Calculated properties

1. Cu3InO2 in P2, ε_biax = +3.6% in the (001) plane, all other strains zero: PBE (remark: doubtful) ΔE vs. the undeformed cell 11.59 meV per atom
2. In4NP3 in R3m, -3% uniaxial strain along [1-100], other dimensions held: MACE-MPA-0+D3(BJ) (machine-learned potential) ΔE vs. the undeformed cell 7.988 meV per atom, applied uniaxial stress (σ > 0 for tension) -3.751 GPa
3. Hg2AgAu in Pmm2, -0.75% equibiaxial strain in (001): PET-OMAD-S (machine-learned potential) ΔE vs. the undeformed cell 0.442 meV per atom, ⟨σ_∥⟩ (tension positive) -0.496 GPa
4. Al2TiLa3O9 in P4/mmm, +1% equibiaxial strain in (001): PET-OMat-S (machine-learned potential) ΔE vs. the undeformed cell 2.439 meV per atom, ⟨σ_∥⟩ (tension positive) 3.328 GPa
5. Mg3Sb2P4 in P-43m, +2.4% equibiaxial strain in (001): r2SCAN (remark: doubtful) ΔE vs. the undeformed cell 5.576 meV per atom
6. Ag5As in R32, -0.8% equibiaxial strain in (0001): PBE+D3 (remark: doubtful: it includes the strain energy of another functional's geometry) ΔE vs. the undeformed cell 2.132 meV per atom
7. SrZn13 in Fm-3c, -1% biaxial strain in the (001) plane: MACE-MPA-0 (machine-learned potential) ΔE vs. the undeformed cell 1.405 meV per atom, ⟨σ_∥⟩ (tension positive) -1.393 GPa
8. Li5SbO5 in C2/m, uniaxial strain ∥ [001]: +3%, transverse dimensions constant: PET-OMat-S (machine-learned potential) ΔE vs. the undeformed cell 5.302 meV per atom, applied uniaxial stress (σ > 0 for tension) 5.494 GPa